{"compound": "Sr2CuO2Br2", "space_group": "I4/mmm", "method": "r2SCAN meta-GGA", "enthalpy of formation [eV atom⁻¹]": -2.19}
{"compound": "Pd2Si", "space_group": "P-62m", "method": "revPBE+D3", "enthalpy of formation [eV atom⁻¹]": -0.80, "expt.": "formation enthalpy -240 kJ/mol (298 K)"}
{"compound": "K6Yb3P5S20", "space_group": "C2/c", "method": "revPBE+D3", "remark": "it relaxed far from the starting structure", "enthalpy of formation [eV atom⁻¹]": -1.01}
{"compound": "AlB2-type yttrium diboride", "space_group": "P6/mmm", "method": "r²SCAN+rVV10", "enthalpy of formation [eV atom⁻¹]": -0.65}